We ran r²SCAN on r²SCAN+rVV10 geometries on a vacancy of O at the 180° domain wall on (11-20) in R3c LiNbO3 (Y-type wall, q = +2, defect at (0.875, 0.25, 0.625) in the rhombohedral cell of the paraelectric parent, 82 Å² of wall per defect) (remark: not checked against measurements; uncorrected for its images' field, which can attract the wall) and found that its activation energy of the single wall step that crosses the defect, taken in the easier direction is 0.016 eV, its harder-direction activation barrier for a domain-wall step across the defect is 0.055 eV, its E_a for domain-wall motion past the defect (overall, easy direction) is 0.359 eV and its overall energy barrier for the domain wall to pass the defect, harder direction is 0.385 eV.
We ran optB88-vdW//rev-vdW-DF2 on the reaction CH3C* → CH3* + C* on Si-terminated ZrSi2(021) (axes c < a < b) (remark: the same calculation in rev-vdW-DF2 missed its lab check) and found that its reaction barrier measured from the adsorbed reactant is 1.51 eV.
We ran r²SCAN-D4//ωB97X-D3(BJ) on the gas-phase insertion reaction of SiF₂ with AlH(CH₃)₂ giving Al(SiHF₂)(CH₃)₂ and found that its Δ_rH(298 K) is -135.4 kJ mol⁻¹.
We ran HSE06 on r²SCAN geometries on a Zn atom (bonded to 4 O; 3.45 Å from the defect) at an O vacancy (charge 0; the missing O was bonded to 2 In and 2 Zn; nearest metals In at 1.8 Å, In at 2.2 Å, Zn at 2.4 Å, Zn at 3.0 Å and Zn at 3.4 Å) in amorphous In-Ga-Zn-O (In:Ga:Zn = 1:1:4) (remark: such values missed their lab check; a learned potential made the glass; it may ionize in a larger cell) and found that its ⁶⁷Zn NMR quadrupolar coupling parameter C_Q is 9.9 MHz.
We ran transition-state theory on rev-vdW-DF2//r²SCAN+rVV10 on the reaction MoF6 → MoF6* (between the inhibitors) at a full inhibitor layer of acetylacetone (enol) (bound by Hacac → C5H7O2* + ½ H2; 2.7 per nm²) on pristine W(110) (at a gas pressure of 10 Pa, in a 1.48 nm² simulation cell) (remark: not checked against measurements; each molecule is taken to wait as the bound ion; from a constrained structure, not a true saddle; the adsorbed precursor is ionized, so this holds only at about one per cell; the inhibitors move aside, over an unknown barrier; the top may be a constrained point on the way into the layer; with estimated vibrations) and found that its decadic logarithm of the rate coefficient in s⁻¹ for reaction out of the adsorbed state at 400 °C is 5.3.
When the gas-phase silylation reaction TaCl₅ + SiHCl₃ → Ta(SiCl₃)Cl₄ + HCl is calculated with PW6B95-D3(BJ)//ωB97X-D3(BJ) (remark: not checked against measurements), the singlet TS enthalpy relative to isolated reactants (T = 298 K) is 133.6 kJ mol⁻¹.
When the reaction O-H* + Ru(EtCp)2 → O-Ru(EtCp)* + EtCpH (Ru(EtCp)2 = bis(ethylcyclopentadienyl)ruthenium) at a full inhibitor layer of 3-hexyne (bound by hexyne + H* → C6H11*; 2.7 per nm²) on a-TiO₂ with an OH site density of 4.1 sites/nm² (1.46 nm² surface unit cell) is calculated with rev-vdW-DF2//r²SCAN+rVV10 (remark: not checked against measurements; an unconfirmed saddle; one patch of a glass that a learned potential made), the ΔE‡ relative to the separated reactants is 2.74 eV, the activation barrier from the adsorbed state is 3.33 eV and the shift of the transition-state energy by the inhibitor, inhibited less uninhibited surface, each at its best site is 2.29 eV.
When an O atom (bonded to 2 In and 2 Ga; 3.49 Å from the defect) at interstitial H (charge +1; as a hydroxyl; nearest metals Zn at 2.3 Å, Zn at 2.3 Å, In at 2.6 Å, Ga at 2.8 Å and In at 3.0 Å) in amorphous In-Ga-Zn oxide (In:Ga:Zn = 2:1:1) is calculated with HSE06 on r²SCAN geometries (remark: such values missed their lab check; a learned potential made the glass), the ¹⁷O quadrupolar coupling constant C_Q is -3.02 MHz.
When a C atom (in C6H20AlN3; bonded to 3 H and N; C-N 1.49 Å; one of 4 alike) of reacted Al(NMe2)3 (turned into C6H20AlN3 (with H2 from the slab, on O)) on SiO₂ (amorphous, 4.1 surface OH per nm²) (coverage 0.69 × 10¹⁴ cm⁻²) is calculated with PBEsol ΔSCF on r²SCAN+rVV10 geometries (remark: its lab check passed, but had no case like this; one small patch, and a learned potential made the glass; the surface is metastable, as it has a lower form; other products may be lower), the C 1s core ionization energy (relative to the vacuum level of the surface with no adsorbate, calibrated using one experimental peak) is 291.75 eV.
We ran r²SCAN+rVV10//rev-vdW-DF2 on Al(CH3CH(CH2)CH3)(N(CH3)2) adsorbed on Al-terminated Al3Ta(110) (remark: the same calculation in rev-vdW-DF2 missed its lab check) and found that its ΔE_form (ref. Al(s), CH₄(g), NH₃(g), H₂(g)) is 2.94 eV.
We ran r²SCAN on r²SCAN+rVV10 geometries on a freestanding (101)-oriented tetragonal HfO₂ (P42/nmc) thin film with a thickness of 6 cation layers (indexed on a 3.6 × 3.6 × 5.2 Å cell, bare, doped with 1 Al for Hf and 1 interstitial H per 45 Å² cell, dopants in the second cation layer) (remark: the same calculation in r2SCAN+rVV10 missed its lab check; the doped film is only metastable; the doped film is only metastable with the dopants in the middle) and found that its E_seg (referenced to the film center, negative if favorable) is -0.452 eV per Al.
We ran r²SCAN-D4//ωB97X-D3(BJ) on the gas-phase dissociative electron attachment e⁻ + BMe2(NEt2) → BMe(NEt2)⁻ + CH3 (remark: not checked against measurements) and found that its 0 K thermochemical threshold energy is 4.26 eV.